Calculated properties

Cs3Zr2P5S18 in Cc, no. 9
functional: r²SCAN+rVV10 shifted to the HSE06 gap
absorption threshold for vertical transitions at α = 1 μm⁻¹: 3.00 eV
calculated absorption threshold measured from the band-gap energy: 0.09 eV
absorption threshold for vertical transitions at α = 10 μm⁻¹: 3.54 eV
direct optical absorption coefficient α at λ = 589 nm: 0.00 per μm
ideal PCE at 0.5 μm absorber thickness (direct transitions only): 4.7 %